First-principles data

Calculations on an H atom (of a hydroxyl; nearest O at 0.986 and 1.92 Å; its O has Zn at 2.12 Å (which has 4 O), In at 2.29 Å (5 O), In at 2.60 Å (6 O)) at interstitial H (charge +1; as a hydroxyl; nearest metals Zn at 2.6 Å, Zn at 2.6 Å, In at 2.8 Å, In at 2.9 Å and Ga at 3.2 Å) in amorphous InGaZnO4 with a low mass density of 5.24 g cm⁻³ with r²SCAN (remark: such values missed their lab check, which had only other elements; a learned potential made the glass) yield a quadrupole coupling C_Q of ²H of 0.237 MHz and a field-gradient asymmetry η of 0.02.